First-principles data

compound, symmetry, system, theory, result
Hg₂Al₃GaSe₄, "Cm, #8", -, DFT (PBEsol), density 5.426 g/cm³; lattice constant a 22.28 Å; lattice constant b 3.719 Å; lattice constant c 6.439 Å; β of the conventional cell 95.56 °; mean distance from Ga to its 4 nearest neighbours 2.479 Å
LaIrSbO, P4/nmm, "(101) surface, 7.6 Å film", hybrid DFT (HSE06), work function 3.68 eV
CsTlTe, "P3m1, #156", "(112̄0) slab, slab thickness = 7.5 Å", HISS+SOC, electron affinity 2.11 eV
HfSn₂SiO₈, "Immm, #71", "(0 0 1) slab, slab thickness = 10.0 Å", hybrid DFT (HSE06), computed band gap 3.19 eV